Calculated properties

DFT (r2SCAN) run on a-In–Ga–Zn–O with cation ratio In:Ga:Zn = 2:2:1, In atom (bonded to 6 O; to 5 O without the defect; 3.06 Å from the defect) at interstitial H (charge +1; as a hydroxyl; nearest metals Ga at 2.3 Å, Zn at 2.6 Å, Ga at 2.9 Å, In at 3.1 Å and Ga at 3.2 Å) (remark: such values missed their lab check, which had only other elements; a learned potential made the glass; includes a lasting rearrangement of the glass) finished: ¹¹⁵In quadrupolar coupling constant C_Q = 306 MHz, quadrupolar asymmetry = 0.31
binary-encounter-Bethe (BEB) theory on Hartree-Fock orbitals with an ωB97M-V threshold run on gaseous InMe3(NMe3), name: trimethyl(trimethylamine)indium (remark: not checked against measurements) finished: electron-impact total ionization cross section (TICS) at 70 eV = 23.8 Å², electron-impact total ionization cross section (TICS) at 100 eV = 23.3 Å², electron-impact total ionization cross section (TICS) at 200 eV = 18.6 Å², electron-impact total ionization cross section (TICS) at 500 eV = 11.1 Å², electron-impact total ionization cross section (TICS) at 1000 eV = 6.74 Å²